Experiment gives AlFeCo2 (Fm-3m) a saturation moment per atom of 1.3 μB (Heusler). Calculations on AlFeCo2 [Fm-3m, #225] with WC yield a total magnetic moment per atom of 1.24 μB per atom.